DFT results

[LAK ΔSCF on r2SCAN geometries] amorphous InGaZnO_x (In/Ga/Zn molar ratio 1/1/4), In atom (with a share of the trapped electrons; neighbours O at 2.08, 2.12, 2.17 and 2.17 Å; nearest metal Ga at 2.77 Å; 2.55 Å from the defect) at an O vacancy holding one H (charge -1; as H on metal; the missing O was bonded to 1 In and 2 Zn; nearest metals Zn at 1.9 Å, Zn at 1.9 Å, In at 2.5 Å, Zn at 3.0 Å and Ga at 3.1 Å) (remark: not checked against measurements; a learned potential made the glass; metals trap two of the electrons, and in HSE06 such forms are almost never as stable as charge +1; includes a lasting rearrangement of the glass; without the cell's charged background, about 0.2 eV higher per unit of positive charge): In 3d core-level binding energy shift relative to the In average in the defect-free film = -0.26 eV
[r2SCAN meta-GGA] amorphous InGaZnO_x (In/Ga/Zn molar ratio 3/1/1), O atom (bonded to 2 In, 1 Ga and 1 Zn; 3.57 Å from the defect) at an O vacancy holding two H (charge 0; as two H on metals; the missing O was bonded to 3 In; nearest metals In at 2.0 Å, In at 2.2 Å, In at 2.5 Å, Zn at 2.6 Å and In at 3.6 Å) (remark: such values missed their lab check; a learned potential made the glass): electric quadrupole coupling constant C_Q of the O-17 nucleus = 3.07 MHz, η (EFG) = 0.51